When LiGeCl3 (space group No. 198) is calculated with r²SCAN+rVV10, the volume is 23 Å³/atom.
When TlIO4 (space group No. 88) is calculated with DFT (r2SCAN), the volume is 18 Å³/atom.